{"compound": "C dangling bond on a top-layer C_Si antisite back-bonded to three C atoms near the polar-face SiO₂/4H-SiC interface (model 4)", "system": "0.9 Å into the 4H-SiC from interface 1, the Si face, (0001), of 4H-SiC against SiO2, total charge 0, reaction: C• + H2S → C-SH + H", "method": "HISS", "remark": "one path at one site in one model; the released atom ends up bonded, not free; not checked against measurements", "energy change from the isolated neutral dangling bond and gaseous H₂S to the initial state [eV]": 1.36, "ETS − E(DB⁰) − E(H₂S, gas) [eV]": 2.41, "energy change from the isolated neutral dangling bond and gaseous H₂S to the final state [eV]": -0.12}